At the HSE06 level, K2NaVCl6 (space group Fm-3m) shows a computed E_gap of 2.97 eV. According to HSE06, CsLiCeCl5 (space group C2/c) has a computed E_gap of 4.82 eV. According to GW (G₀W₀@r2SCAN), barium hexafluorophosphate (space group P-4m2) has a computed E_gap of 13.35 eV. At the HSE06 level, TlMn2O4 (space group C2/c) shows a computed E_gap of 0.00 eV.